Calculated properties

Crystal, System, Theory, Remark, Isotropic part of the ⁶⁷Zn hyperfine interaction [MHz], ⁶⁷Zn hyperfine principal value (smallest in magnitude) [MHz], Principal value of A(⁶⁷Zn) with the second-largest magnitude [MHz], Largest-magnitude principal value of the ⁶⁷Zn hyperfine tensor [MHz]
amorphous InGaZnO4, "Zn atom (neighbours O at 1.92, 1.96 and 1.97 Å; nearest metal Ga at 2.94 Å; 1.75 Å from the defect) with the most spin in its sphere at an O vacancy (charge +1; the missing O was bonded to 3 In and 1 Zn; nearest metals Zn at 1.8 Å, In at 2.2 Å, In at 2.4 Å, In at 2.5 Å and Zn at 3.0 Å)", LAK on r2SCAN geometries, not checked against measurements; a learned potential made the glass; the isotropic part lacks core polarization; this form is never the stable one in HSE06, 315, 303, 304, 337